Calculated properties

(NO2)AsF6 (space group C2/m) was studied in r2SCAN+rVV10, where its ΔEf equals -1.69 eV atom⁻¹.

Within DFT-r2SCAN, rhombohedral Zn2Hf3Y2 (space group R3m, No. 160) is found to have a mean atomic volume of 22.4 Å³ per atom.

RbEuP4O12 (space group P21/c) was studied in DFT-r2SCAN, where its 44 component of the elastic stiffness tensor in Voigt notation equals 49.3 GPa, its 55 component of the elastic stiffness tensor in Voigt notation equals 32.8 GPa, its 66 component of the elastic stiffness tensor in Voigt notation equals 38.8 GPa, its 15 component of the elastic stiffness tensor in Voigt notation equals -6.5 GPa, its 25 component of the elastic stiffness tensor in Voigt notation equals -14.8 GPa and its 35 component of the elastic stiffness tensor in Voigt notation equals -11.2 GPa.

orthorhombic PtZrMg (space group Pnma, No. 62) was studied in DFT-r2SCAN, where its interband contribution to ε2 at 0.5 eV equals 64, its interband contribution to ε2 at 0.75 eV equals 45, its interband contribution to ε2 at 1 eV equals 39, its interband contribution to ε2 at 1.25 eV equals 21, its interband contribution to ε2 at 1.5 eV equals 15 and its interband contribution to ε2 at 2 eV equals 14.

orthorhombic Ba2H2O (space group Ibam, No. 72) was studied in r2SCAN+rVV10 shifted to the HSE06 gap, where its static refractive index n(0) equals 1.82, its high-frequency relative permittivity equals 3.32, its real refractive index (589 nm) equals 1.88, its long-wavelength birefringence equals 0.055, its Δn(589 nm) equals 0.068 and its Abbe's number equals 20.

triclinic TcCdSr2O6 (space group P-1, No. 2) was studied in DFT-HSE06, where its largest sphere-integrated Tc moment magnitude equals 0.53 μB.

Within DFT-r2SCAN, orthorhombic Mn6MoTi5 (space group Immm, No. 71) is found to have a distance between the nearest molybdenum and manganese atoms of 2.55 Å and a distance between the nearest titanium and manganese atoms of 2.57 Å.

rhombohedral CuIrRhBa (space group R3m, No. 160) was studied in DFT-r2SCAN, where its N(EF) including spin-orbit coupling equals 0.61 per eV per atom.

monoclinic CrTl3Se3 (space group P2_1/m, No. 11) was studied in r2SCAN+rVV10, where its Se 4p-band center vs. VBM (occupied states) equals -2.85 eV.

Within r2SCAN+U, NaCoScCl6 (space group P-31c) is found to have a local magnetic moment on Co of 2.69 μB and a local magnetic moment on Cl of 0.03 μB.

hexagonal AlAuMn (space group P6_3/mmc, No. 194) was studied in DFT-r2SCAN (remark: metallic, and in good metals electrons carry most of the heat), where its bulk modulus divided by modulus of rigidity equals 2.17, its longitudinal wave velocity equals 4.47 km s⁻¹, its shear-wave speed cs equals 2.39 km s⁻¹, its average elastic wave velocity vm equals 2.67 km s⁻¹, its ΘD equals 316 K and its minimum phonon thermal conductivity equals 0.82 W/mK.

Within r2SCAN+rVV10, monoclinic C6H4N8O3 (space group C2/c, No. 15) is found to have a convex hull distance ΔE_hull of 548 meV/atom, a cohesion energy of 4.78 eV atom⁻¹ and a density of 1.82 g cm⁻³.

Within DFT-HSE06, orthorhombic Zn2HgO3 (space group Fdd2, No. 43) is found to have a computed band-gap energy of 0.89 eV.

Within DFT-r2SCAN, monoclinic CuH4P2O6 (space group P2_1/c, No. 14) is found to have a 11 component of the elastic stiffness tensor in Voigt notation of 62.8 GPa, a 12 component of the elastic stiffness tensor in Voigt notation of 23.9 GPa, a 13 component of the elastic stiffness tensor in Voigt notation of 20.5 GPa, a 22 component of the elastic stiffness tensor in Voigt notation of 39.0 GPa, a 23 component of the elastic stiffness tensor in Voigt notation of 20.6 GPa and a 33 component of the elastic stiffness tensor in Voigt notation of 69.8 GPa.

Within r2SCAN+U shifted to the HSE06 gap, triclinic V4TlO10 (space group P-1, No. 2) is found to have a static refractive index n(0) of 2.35, a high-frequency relative permittivity of 5.52, a real refractive index (589 nm) of 2.44, a long-wavelength birefringence of 0.126, a Δn(589 nm) of 1.228 and an energy at which direct absorption first reaches 1 per micrometre of 1.78 eV.

orthorhombic ordered YbGe0.75Si0.25 (space group Pmm2, No. 25) was studied in DFT-r2SCAN, where its Ge 4p orbital occupancy per atom equals 2.8, its occupied Ge 4p band center relative to the Fermi level equals -2.77 eV, its Si 3p orbital occupancy per atom equals 2.8 and its occupied Si 3p band center relative to the Fermi level equals -2.77 eV.